compound, space group, system, method, remark, binding energy Eb (positive values indicate an attractive interaction) [eV]
ruthenium, P63/mmc, "Si on one Ru site paired with Cl displaced from the center of a second, vacant Ru site, 96-site supercell, 3.16 Å apart, on lattice sites 2.65 Å apart, sharing no host neighbours, Cl beside 3 Ru", r2SCAN, "this method missed its lab check on indium's pairs in Cu and Ag; may include binding to the vacancy beside Cl; the interaction reaches far, so further shells and periodic images may matter", 0.316